First-principles data

CNNaSe (R3m, #160) by r²SCAN → computed VBM–CBM gap 3.57 eV